Simulation summary

r²SCAN ΔSCF on r²SCAN+rVV10 geometries run on bare TiN(100) surface, C atom (bonded to 3 H and Si; one of 2 alike) of intact adsorbed SiMe2(NMe2)2, coverage 0.86 per nm² (remark: not checked against measurements) finished: initial-state part of the C 1s shift (relative to C bonded to 3 H and Si in gaseous SiMe2(NMe2)2, after adding the adsorbate-free surface's work function) = 1.11 eV